Computed values

HSE run on Sc8CTe4S3 (R-3m) finished: calculated electronic band gap = 0.0 eV
HSE run on V2FeRuSb2 (Pm) finished: calculated electronic band gap = 0.0 eV
r²SCAN run on Na2Os2O7 (Imma) finished: calculated electronic band gap = 0.0 eV
HSE run on Sr3Sc4O9 (R3) finished: calculated electronic band gap = 5.1 eV
r2SCAN+U run on HgMnF6 (R-3) finished: calculated electronic band gap = 2.9 eV
HSE run on Cs2KGa3F12 (R-3m) finished: calculated electronic band gap = 8.1 eV
HSE run on MgSb (Pbca) finished: calculated electronic band gap = 0.7 eV
r²SCAN run on Y2Rh6C (Fm-3m) finished: calculated electronic band gap = 0.0 eV
HSE run on MgZnSe2 (P-4m2) finished: calculated electronic band gap = 2.9 eV
HSE run on NaCuCoF5 (P-1) finished: calculated electronic band gap = 3.2 eV
r2SCAN+rVV10 run on Ca7Sb3N2 (I4/mmm) finished: calculated electronic band gap = 0.0 eV
HSE run on Ba2ScPaO6 (Fm-3m) finished: calculated electronic band gap = 5.4 eV